cubic MgSn (No. 221), on the lattice of InSn; r²SCAN+SOC; electronic density of states near the Fermi level (within about 0.2 eV) 0.494 states/eV per atom